Q: What does MACE-MPA-0+D3(BJ) (machine-learned potential) give for rhombohedral RbK2LaBr6 [R3, No. 146]?
A: The volume per atom is 41 A^3/atom.

Task: estimate the PET-OMat-S (machine-learned potential) result for tetragonal BeCu2Cl4 [I-42m, No. 121].
Answer: lowest zone-centre optic mode frequency (negative when imaginary) 52.98 1/cm

Q: What does GW (G0W0 from PBEsol) give for WC-type MoN?
A: The density of electronic states g(E) within roughly 0.2 eV on either side of the Fermi level is 0.533 states/eV per atom and the mean Fermi speed is 6.514 10⁵ m/s.

Task: estimate the DFT (r2SCAN) result for rhombohedral Hf3N [R-3c, No. 167].
Answer: e-ph resistivity at 300 K (I ∥ ab) 100.3 uOhm cm, ρph(300 K) along c 48.77 uOhm cm, λep 0.576 and mean free path le of conduction electrons at 300 K 2.456 nm